First-principles data

Crystal & System & Functional & Remark & BE(Al 2p3/2) relative to E$_{vac}$ of the surface prior to adsorption (single-line experimental calibration) [eV] \\
\hline
clean α-Al$_2$O$_3$(0001) & surface Al atom (bonded to 3 O, and to Cl of the adsorbate; 0.7 Å above the adsorbate-free surface's top heavy atom; one of 2 alike) beside reacted BCl3 (split into BCl2 (on Al and O) and Cl (on Al)), coverage 0.73 × 10¹⁴ cm⁻² & PBEsol ΔSCF on r2SCAN+rVV10 geometries & its lab check passed, but had no case like this; its calibration, in a metal, may not carry over; other products may be lower & 78.52 \\